A Zr atom (in C9H24N3Zr; bonded to 3 N, and to 2 O of the surface) of the adsorbed product of the step O-H* + Zr(NEtMe)4 → O-Zr(NEtMe)3* + HNEtMe on hydroxylated monoclinic ZrO2(-111) surface (4.5 bridging OH/nm²) (coverage 0.75 per nm²) was studied in HSE06 ΔSCF on r2SCAN+rVV10 geometries (remark: its lab check passed, but had no case like this; its calibration, in a metal, may not carry over; the product may have lower forms; less sure for a transition metal in a compound), where its Zr 3d5/2 core-level binding energy (CLBE, from the surface's pre-adsorption vacuum level, aligned to one measured peak) equals 185.27 eV.

Within PBEsol ΔSCF on r2SCAN+rVV10 geometries, a Zr atom (bonded to 4 I, and to O of the surface) of intact adsorbed ZrI4 on (101) surface of α-cristobalite SiO2 with a single-silanol density of 4.9 nm⁻² (coverage 0.61 per nm²) (remark: its lab check passed, but had no case like this; its calibration, in a metal, may not carry over; less sure for a transition metal in a compound) is found to have a Zr 3d5/2 core-level binding energy (CLBE, from the surface's pre-adsorption vacuum level, aligned to one measured peak) of 187.05 eV.